First-principles data

| compound | space group | case | method | magnetic moment per atom [μ_B/atom] |
|---|---|---|---|---|
| Fe-Cu compound FeCu | P4/mmm, tetragonal | (110)-oriented surface, thickness t = 5.2 Å | RPBE | 1.43 |
| Co-Pd compound CoPd | R3̄m, rhombohedral | (112̄0)-oriented surface, thickness t = 4.0 Å | LDA | 1.13 |